Formula	Symmetry	Case	Theory	Remark	WF [eV]	measured
copper monoxide	-	(101) surface slab, thickness ~8 Å, S replacing the outermost O atoms	DFT (PBEsol)	doubtful: the cells may be in different spin or electronic states, so their differences needn't come from the stated change	5.34	-
CdCu2 (110)	I4/mmm	d_slab = 4.4 Å	DFT (PBE)	-	4.05	-
CuAu-type NiPt (110)	-	d_slab = 7.7 Å	DFT (PBE)	-	5.27	-
Ti3Mo4 (110)	C2/m	d_slab = 12.7 Å	optB88-vdW	-	4.54	-
PdNiGeSi	Pmn21	(010) surface, 5.7 Å film	DFT (PBE)	-	4.68	-
Zn2NCl	P3m1	freestanding sheet, 4-layer	DFT-LDA	doubtful	3.53	-
Cr2VAs2I2 (001)	C2/m	d_slab = 6.1 Å	DFT (PBEsol)	-	4.16	-
Ag2Cu2Al	R3m	(11-20) surface, 4.2 Å film	r2SCAN meta-GGA	-	4.49	-
Co2NiSi6	P-3m1	(11-20) surface, 7.5 Å film	DFT (PBEsol)	-	5.06	-
MoIrCuAl6 (100)	I4mm	d_slab = 4.0 Å	DFT-LDA	-	4.41	-
rock-salt zirconium(III) nitride (110)	Fm-3m	d_slab = 11.4 Å	DFT (PBEsol)	-	2.93	ZrN (Fm-3m): work function = 3.9 eV
PtPdSi2 (010)	P21/m	d_slab = 3.6 Å	r2SCAN meta-GGA	-	5.10	-
Ti4NbN5 (100)	I4/m	d_slab = 13.5 Å	DFT (PBE)	-	2.95	-
ordered W0.5Mo0.5Ge0.5Si1.5 (010)	Amm2	d_slab = 9.1 Å	PW91	-	4.32	-
Mg3Au (0001)	P63/mmc	d_slab = 4.3 Å	DFT-LDA	-	3.18	-
ScZrGa2Ge2 (010)	Amm2	d_slab = 7.7 Å	DFT-LDA	-	4.09	-
HfZrNbN3 (010)	Imm2	d_slab = 4.5 Å	DFT (PBE)	-	2.74	-
RuVO4 (100)	Cmmm	d_slab = 13.0 Å	optB88-vdW	-	5.43	-
HfZr	P-6m2	(11-20) surface, 7.9 Å film	r2SCAN meta-GGA	-	3.12	-
WMoSi4	Cmmm	(010) surface, 15.6 Å film	DFT (PBEsol)	-	4.49	-
IrCuGe2 (010)	Pnnm	d_slab = 13.1 Å	DFT (PBEsol)	-	4.51	-
TiGa3 (111)	Pm-3m	d_slab = 11.4 Å	r2SCAN meta-GGA	-	4.32	-
lanthanum monotelluride	-	(001) surface slab, thickness ~10 Å, Y replacing the outermost La atoms	DFT (PBE)	-	3.10	-
Na2LiSn	P63/mmc	(10-10) surface, 8.7 Å film	DFT (PBE)	-	3.25	-